Calculations on AuCa2Ni3 (R-3m) with vdW-DF-C09 yield a V/N of 16.2 A^3/atom.
With WC, we obtain for SSeSn2 (I41/amd) (pressure: 2 GPa) a V/N of 24.9 A^3/atom.
With r2SCAN meta-GGA, we obtain for BrF2Rb (R-3m) a V/N of 27.0 A^3/atom.
With r2SCAN meta-GGA, we obtain for Ba2CrO6Ta (Fm-3m) (remark: not the ground state) a V/N of 13.1 A^3/atom.